r2SCAN run on Tl2HgGeBr6 in R3, Pt atom occupying a Tl lattice site (site 1 of 2), 1 of 6 replaced finished: net spin moment of the cell = 1 μB, largest spin moment on one atom = 0.505 μB
r2SCAN run on A-site-ordered perovskite CaCu3Mn4O12, Sb atom occupying a Mn lattice site, 1 of 8 replaced (remark: doubtful: the run may have ended in a false, metastable or unconverged electronic or spin state) finished: net spin moment of the cell = 27.97 μB
r2SCAN+D3(BJ)-ATM run on orthorhombic antiperovskite Ba3SiO, neutral Cu at an interstitial site, 40-atom host supercell (remark: doubtful) finished: net spin moment of the cell = 0.000 μB, largest spin moment on one atom = 0.000 μB
TASK run on BN in F-43m, Co substituting for B, 12.5% Co finished: net spin moment of the cell = 1.998 μB, largest spin moment on one atom = 1.645 μB
LDA run on Zn2HfO4 in Imma, neutral Zn monovacancy (4-fold site), 28-atom host supercell (remark: doubtful: the moment doesn't fit the electron count, so bands are partly filled on this k-mesh) finished: net spin moment of the cell = 1.51 μB, largest spin moment on one atom = 0.404 μB
HSE06 run on gamma2-Mn5Al8, Na atom occupying a Mn lattice site (next to 3 Al and 9 Mn), 1 of 10 replaced (remark: doubtful) finished: net spin moment of the cell = 32.63 μB
TPSS run on ScGa2Al3N6 in P3m1, neutral N monovacancy (site 2 of 6), 36-atom host supercell finished: net spin moment of the cell = 1 μB, largest spin moment on one atom = 0.160 μB
SCAN run on NaBC in P6_3/mmc, Sr atom occupying a Na lattice site, 12.5% Sr doping (remark: doubtful: the moment doesn't fit the electron count, so bands are partly filled on this k-mesh) finished: net spin moment of the cell = 0.870 μB, largest spin moment on one atom = 0.102 μB
TASK run on RaPdO3 in P63mc, Cu substituting for Pd, 1 in 6 finished: net spin moment of the cell = 1.007 μB, largest spin moment on one atom = 0.524 μB
PBEsol run on In4Al3As4Sb3 in R3m, neutral Al monovacancy (next to 1 As and 3 Sb), 42-atom host supercell (remark: doubtful: it relaxed to a cell whose proportions differ from the given one's by over 8%) finished: net spin moment of the cell = 0.352 μB, largest spin moment on one atom = 0.059 μB
PBEsol run on TiVO3 in R32, neutral V vacancy, 40-atom cell (remark: doubtful: the moment doesn't fit the electron count, so bands are partly filled on this k-mesh) finished: net spin moment of the cell = 1.446 μB, largest spin moment on one atom = 1.406 μB
vdW-DF-cx run on Mn2Cr3AlSe8 in R-3m, I atom occupying a Se lattice site (next to 3 Cr and 1 Mn), 1 of 16 replaced (remark: doubtful: the moment doesn't fit the electron count, so bands are partly filled on this k-mesh) finished: net spin moment of the cell = 38.84 μB, largest spin moment on one atom = 4.533 μB
BLYP run on double perovskite Ba2ScSbO6, P atom occupying an O lattice site, 1 of 24 replaced finished: net spin moment of the cell = 1 μB, largest spin moment on one atom = 0.657 μB
r2SCAN run on LiAg2SbSe4 in I-4, Cd substituting for Ag (site 2 of 2), 1 in 8 (remark: doubtful) finished: net spin moment of the cell = 0.334 μB, largest spin moment on one atom = 0.020 μB
r2SCAN run on B6P2AsSb3 in P3m1, neutral B monovacancy (next to 3 As and 1 Sb), 48-atom host supercell (remark: doubtful: the moment doesn't fit the electron count, so bands are partly filled on this k-mesh) finished: net spin moment of the cell = 1.312 μB, largest spin moment on one atom = 0.101 μB
LDA run on K4OBr2 in I4/mmm, Se substituting for Br, 1 in 10 finished: net spin moment of the cell = 0.999 μB, largest spin moment on one atom = 0.157 μB
HSE06 run on Ti3CrTe8 in R-3m, neutral Te monovacancy (next to 1 Cr and 2 Ti), 24-atom host supercell finished: net spin moment of the cell = 6.48 μB, largest spin moment on one atom = 3.689 μB
r2SCANh run on ordered In0.5Ga0.5Se0.875Te0.125 in Pm, Pb atom occupying an In lattice site (site 1 of 4), 12.5% Pb doping (remark: doubtful) finished: net spin moment of the cell = 0.500 μB, largest spin moment on one atom = 0.086 μB
LDA run on V2MnBr6 in C2/m, neutral Br monovacancy (next to 1 Mn and 2 V), 27-atom host supercell (remark: not the ground state; doubtful: the moment doesn't fit the electron count, so bands are partly filled on this k-mesh) finished: net spin moment of the cell = 33.53 μB, largest spin moment on one atom = 4.641 μB
r2SCAN+D3(BJ) run on sulphotsumoite (Bi3Te2S), Cl atom occupying a Te lattice site (6-fold site), 1 of 12 replaced (remark: doubtful) finished: net spin moment of the cell = 0.333 μB, largest spin moment on one atom = 0.032 μB
N12-SX run on Sr3NbFe2O9 in P-3m1, neutral Sr monovacancy (site 2 of 2), 45-atom host supercell finished: net spin moment of the cell = 25 μB, largest spin moment on one atom = 3.805 μB
LDA run on Ga4Al3As6Sb in Cm, neutral As-on-Al antisite defect (site 1 of 3), 56-atom host supercell finished: net spin moment of the cell = 0.000 μB, largest spin moment on one atom = 0.000 μB
r2SCAN+D3(BJ)-ATM run on InSbCl6 in P312, neutral Cl monovacancy, 24-atom host supercell finished: net spin moment of the cell = 1 μB, largest spin moment on one atom = 0.252 μB
PBEsol+SOC run on spinel Ni2GeO4, Fe atom occupying a Ge lattice site, 1 of 4 replaced (remark: doubtful: the moment doesn't fit the electron count, so bands are partly filled on this k-mesh) finished: net spin moment of the cell = 15.89 μB, largest spin moment on one atom = 1.455 μB, largest orbital moment on one atom, in size = 0.142 μB
mBEEF run on GdVO4 in I4_1/amd, W atom occupying a vanadium lattice site, 25% W doping (remark: doubtful) finished: net spin moment of the cell = 28.05 μB, largest spin moment on one atom = 6.826 μB
HSE06 run on LaFe4Al8 in I4/mmm, neutral Al monovacancy (10-fold site), 26-atom host supercell (remark: doubtful) finished: net spin moment of the cell = 19.91 μB
r2SCAN run on Sr2ScNbO6 in C2/m, neutral Sr monovacancy, 30-atom host supercell finished: net spin moment of the cell = 2 μB, largest spin moment on one atom = 0.371 μB
PBEsol run on La2PbTiO6 in R3, P substituting for O (site 1 of 2), 1 in 24 finished: net spin moment of the cell = 1 μB, largest spin moment on one atom = 0.265 μB
r2SCAN run on KNaRu2O6 in C2/c, Sr substituting for K, 1 in 4 (remark: not the ground state; doubtful: two programs disagree under PBEsol) finished: net spin moment of the cell = 7 μB
PBEsol run on Y2GeMoO8 in I-4, In atom occupying a Ge lattice site, 1 of 4 replaced finished: net spin moment of the cell = 1 μB, largest spin moment on one atom = 0.115 μB
LDA run on MgCd5Te6 in P2, neutral Mg interstitial, 24-atom cell (remark: doubtful) finished: net spin moment of the cell = 0.000 μB
r2SCAN run on pseudo-hollandite TlCr5Se8, neutral Se-on-Cr antisite defect (site 1 of 3), 28-atom host supercell finished: net spin moment of the cell = 28 μB, largest spin moment on one atom = 3.139 μB